formula  symmetry  case  theory  remark  isotropic ²⁷Al hyperfine coupling a [MHz]  axial ²⁷Al hyperfine coupling b (A∥ = a + 2b) [MHz]
sapphire (Al2O3)  -  interstitial H atom paired with a native O interstitial, charge 0, spin 1/2, about C1 symmetry, nucleus: Al with 6 O at 1.80 to 2.24 Å, 1.8 Å from the atom with the most spin  DD-PBE0 on HSE06 geometries  this charge is never the stable one; the isotropic part lacks core polarization  -16.3  1.21
wurtzite AlN  P63mc, No. 186  C substitutional on Al, charge -2, spin 1/2, about Cs symmetry, nucleus: Al with 4 N at 1.83 to 1.91 Å, 4.39 Å from the atom with the most spin  r2SCAN on HSE06 geometries  this charge is never the stable one; the isotropic part lacks core polarization  8.27  0.76